## orthorhombic CuAsSe2 [#62]
MACE-MPA-0+D3(BJ) (machine-learned potential) results
Voigt–Reuss–Hill shear modulus: 20.08 GPa
Hill Young's modulus E_H: 53.08 GPa
Poisson's ratio (Voigt–Reuss–Hill average): 0.322